Calculated properties

AgP3Se6 in C2, electrons in the conduction band by HSE06 with spin–orbit coupling -> Seebeck coefficient at 300 K (doping 1e+18 per cm³) -465 μV/K, Seebeck coefficient at 300 K (doping 1e+19 per cm³) -275 μV/K, Seebeck coefficient at 300 K (doping 1e+20 per cm³) -124 μV/K, Seebeck coefficient at 300 K (doping 1e+21 per cm³) -44 μV/K
CdZnS2 in P-4m2, electrons in the conduction band by HSE06 with spin–orbit coupling -> Seebeck coefficient at 900 K (doping 1e+18 per cm³) -425 μV/K, Seebeck coefficient at 900 K (doping 1e+19 per cm³) -233 μV/K, Seebeck coefficient at 900 K (doping 1e+20 per cm³) -84 μV/K
CuSb6O8(SO4)2 in P-1 by r²SCAN+rVV10 and HSE06 -> electronic permittivity 3.89, refractive index 1.97, birefringence 0.091, reflectance below the gap 0.107, electronic polarisability 42.5 Å³ per formula unit, highest polar longitudinal frequency 1209 cm-1
Ca2InOsO6 in P21/c by r²SCAN and HSE06 -> static dielectric constant 17.5
Cs2CdBr2Cl2 in I4/mmm by r²SCAN+rVV10 -> nearest neighbours (Cd–Cl) 2.64 Å, nearest neighbours (Cd–Br) 2.73 Å, nearest neighbours (Cs–Cl) 3.56 Å
AuTe2Cl in Cmcm by r²SCAN with spin–orbit coupling (remark: The undoped crystal's own electrons and holes change the coefficient by 10 μV/K or more up to 10²⁰ per cm³ at 300 K, up to 10²⁰ at 600 K and up to 10²⁰ at 900 K, and the second set's often at heavier doping and lower temperature too. Those values, of which some even have their sign reversed, hang on the overlap, and on giving electrons and holes the same relaxation time. r2SCAN can close a real gap. HSE06 gives these bands no gap) -> undoped Seebeck coefficient (c, 300 K) -44 μV/K, undoped Seebeck coefficient (c, 600 K) -59 μV/K, undoped Seebeck coefficient (c, 900 K) -64 μV/K
BaSi2-type BaGe2, calculated at 300 K by DFT (r2SCAN) -> median free path (heat carriers) 19 nm, median speed (heat carriers) 1.7 km/s, median lifetime (heat carriers) 11 ps
calcite-type MnCO3 by PBEsol+U -> highest polar longitudinal frequency 1544 cm-1